Compound & Space group & Case & Method & Result \\
\hline
Cu7Be6 & R-3m & - & DFT (r2SCAN) & compression modulus 151 GPa \\
ordered Mg0.5Zn0.5BeS2 & I-4 & - & hybrid DFT (HSE06) & calculated minimum direct energy gap 4.14 eV; density 2.80 g/cm³; decomposition energy (negative if stable) 42 meV atom⁻¹ \\
K3TlZn2Si2Te8 & P222 & - & DFT (r2SCAN) & ion-clamped dielectric constant (r²SCAN) 6.97 \\
ScRuNOF6 & Aea2 & - & optB86b-vdW & atomic volume 14 Å³ per atom \\
SrLaC4 & P4/mmm & - & DFT (r2SCAN) & density 4.27 g/cm³; atomisation energy per atom 6.23 eV/atom; D(EF) 0.25 per eV per atom \\
ordered Ga0.5Al0.5Te0.5Se0.5 & P6_3mc & - & r2SCAN+rVV10 & shear modulus 17 GPa; modulus of elasticity 43 GPa \\
LaCu2O4 & Cmmm & temperature: 300 & Boltzmann equation in PET-MAD, on a structure that the potential relaxed and DFT didn't & Tr(κL)/3 at room temperature (BTE, ML interatomic potential) 9.61 W/m-K; highest principal lattice thermal conductivity at room temperature from the Peierls–Boltzmann equation with a machine-learned force field 14.94 W/m-K; lowest directional lattice thermal conductivity at room temperature from the Boltzmann transport equation with a machine-learning interatomic potential 6.55 W/m-K; ratio of maximum to minimum directional lattice thermal conductivity at room temperature from the Boltzmann transport equation with a machine learning interatomic potential 2.28; κL,avg (300 K, isotopically pure, BTE, MLIP) 9.65 W/m-K; MLIP-BTE average phonon linewidth normalized by frequency at room temperature 1.71 % \\
Cs3TlCu4Ge4Se12 & P4cc & - & hybrid DFT (HSE06) & net spin moment 0.0 μB/atom \\
NiPtO3 & R-3 & - & r2SCAN+U & compression modulus 203 GPa \\
Sc2PtZn & Fm-3m & - & DFT (r2SCAN) & net spin moment 0.0 μB/atom \\
Y2Fe3Al & R-3m & - & DFT (r2SCAN) & density 5.89 g/cm³; decomposition energy (negative if stable) 55 meV atom⁻¹; atomisation energy per atom 4.42 eV/atom; D(EF) 0.69 per eV per atom \\
orthorhombic PtSi & Pnma & - & HSE06, intrinsic part, bands filled at 300 K & spin Hall conductivity σSH from the HSE06 hybrid functional 109 ħ/e S/cm; HSE06 spin Hall conductivity with spin polarization parallel to the spin current 73 ħ/e S/cm \\
MgMnGe2O6 & R3 & - & r2SCAN+U & calculated band gap Eg 2.9 eV \\
CaLa2Th(BO3)4 & P-1 & temperature: 300 & DFT (r2SCAN) & r2SCAN phonon thermal conductivity κph in the direction of best heat conduction at room temperature 1.87 W/m-K; mean κ_lat at room temperature with no phonon–isotope scattering (r2SCAN phonon BTE) 1.96 W/m-K; relative weight of four-phonon processes in the scattering of heat-conducting phonons at room temperature (r2SCAN Boltzmann transport) 14.4 %; Λ at κ_cum/κL = 0.5 (r2SCAN phonon BTE, 300 K) 17.8 nm; lattice contribution to the thermal conductivity along a at room temperature (Boltzmann transport, r2SCAN functional) 1.78 W/m-K; b-axis lattice thermal conductivity at room temperature from the Boltzmann transport equation with r2SCAN 1.75 W/m-K \\
ordered In0.5Ga0.5Se & P6_3mc & - & HSE06+D3 & formation enthalpy -0.6 eV/atom \\
Mo2Ge & I4/mcm & - & DFT (r2SCAN) & shear modulus 86 GPa; modulus of elasticity 229 GPa \\
ordered CoFe2Te0.5Se2.5 & P-6m2 & - & DFT (r2SCAN) & atomic volume 17 Å³ per atom \\
ordered Hg0.25Cd0.75Sb0.75As0.5P0.75 & P1 & - & AMSET without the carriers' screening of phonons (r2SCAN's bands fitted to HSE06's, with spin-orbit coupling) & S (AMSET, ne = 10¹⁹ cm⁻³, T = 600 K) -285 uV/K; Fröhlich scattering rate for electrons in the pristine material at 600 K 59.5 per ps \\
ordered Sn0.3Ge0.5Si0.2O2 & P2 & (111) slab & DFT (r2SCAN) & surface formation energy 1.3 J m-2 \\
Bi2O(SeO4)2 & P-1 & - & hybrid DFT (HSE06) & calculated minimum direct energy gap 4.71 eV; bandgap calculated with spin–orbit coupling (SOC) 4.18 eV \\
Cu2GaAlO4 & R-3m & - & DFT (r2SCAN) & atomic volume 10 Å³ per atom \\
Na2Li2CaBi2 & R-3m & - & HSE06+D3 & net spin moment 0.0 μB/atom \\
Ir3Ga4Al & P-4n2 & (001) slab & DFT (r2SCAN) & surface formation energy 2.0 J m-2 \\
ordered Mg0.5Zn0.5Te & P-4m2 & temperature: 300 & r2SCAN+rVV10 & κL along c at room temperature (r2SCAN-BTE) 10.54 W/m-K; increase in lattice thermal conductivity on isotopic purification at room temperature (dispersion-corrected r2SCAN) 3.7 % \\